Computed values

gaseous MoCl5(thf)⁺, singlet, cation of: pentachloro(tetrahydrofuran)molybdenum by ωB97X-D3(BJ) -> largest Cl-Mo-O angle 180 degrees
bond-breaking step CH3CH2OH* → CH3CHOH* + hydrogen adatom on ruthenium (0001) with a preadsorbed CO density of 9.8 nm⁻², lateral cell area: 1.02 nm² by harmonic transition-state theory on r2SCAN+rVV10//rev-vdW-DF2 (remark: the same calculation in rev-vdW-DF2 missed its lab check on clean surfaces' barriers; the barrier may be too high, as the path starts above the reactants' lowest state) -> log10 of the forward rate constant in s⁻¹ (200 °C) 0.3, log10 of the forward rate constant in s⁻¹ (300 °C) 2.4, log10 of the forward rate constant in s⁻¹ (400 °C) 4.0
slab of Pca2_1 Hf0.5Zr0.5O2(111) in contact on both sides with the (111) surface of short-circuited platinum electrodes, 6 cation planes thick, ordered alloy, fcc Pt strained to fit the film, abrupt single-domain model, polarization counted from cubic fluorite, polarized from bottom to top, with one O vacancy just under cation plane 3 from the bottom (by its place in the cubic fluorite), on a site that is fourfold in the bulk, one per 45 Å², neutral cell by r2SCAN+rVV10 (remark: not checked against measurements; an electrode reconstructed; includes a local reversal of the film's polarization; includes a change in the film far from the defect; includes a slide or shear of the stack; includes the electrode's rearranging) -> vacancy formation energy (relative to O2 at 0 K, uncorrected) 3.97 eV
cubic Y2O3, Sb_Y center, Y site with 6 O ligands, mean bond length 2.28 Å, net spin moment 0 μB when the charge is -2 and 1 μB when it is -3 by DFT-HSE06 (remark: it has rearranged away from the named sites; one charge is never the lowest (negative U); one vibration describes it poorly; the host also self-traps holes; from an extrapolated curve; such barriers missed their lab check, and real ones can be far lower) -> Marcus capture barrier (hole capture at charge -3) 1.74 eV
adsorbate-free m-ZrO2(-111), ligand transfer O* + COF2 → O-COF* + F*, which hands F to a top Zr atom (originally bonded to 6 O), A = 1.33 nm² per surface cell by r2SCAN+rVV10 (remark: the ligand ends on another atom) -> F-Zr distance in the product between the atoms that were meant to bond 4.32 Å, length of the new C-O bond in the product 1.26 Å
In-Ga-Zn oxide (amorphous, 3:1:2 metal atomic ratio), O atom (bonded to 1 In, 1 Ga and 1 Zn; 1.72 Å from the defect) at an O vacancy holding two H (charge +2; as one H on metal and a hydroxyl; the missing O was bonded to 1 In and 2 Zn; nearest metals Zn at 1.9 Å, Zn at 2.0 Å, In at 2.1 Å, In at 3.3 Å and Ga at 3.4 Å) by HSE06 on r2SCAN geometries (remark: such values missed their lab check; a learned potential made the glass; the sign means little, as η is near 1) -> quadrupole coupling C_Q of ¹⁷O 4.31 MHz
bulk diffusion of Ag in fcc Rh by DFT-PBEsol (remark: the same calculation in r2SCAN missed its lab check) -> migration barrier of the pair of substitutional Ag and a vacancy on Rh sites 1.98 eV
amorphous oxide of In and Ga in the atomic ratio 1:5, Ga atom (with a share of the trapped electrons; neighbours O at 1.90, 1.92 and 1.98 Å; nearest metal Ga at 2.54 Å; 2.54 Å from the defect) at interstitial H (charge -1; as a hydroxyl; nearest metals Ga at 2.4 Å, Ga at 2.5 Å, Ga at 2.5 Å, Ga at 2.7 Å and Ga at 2.8 Å) by HSE06 on r2SCAN geometries (remark: such values missed their lab check; a learned potential made the glass; metals trap two of the electrons, and in HSE06 such forms are almost never as stable as charge +1) -> quadrupole coupling C_Q of ⁷¹Ga 40.3 MHz, field-gradient asymmetry η 0.40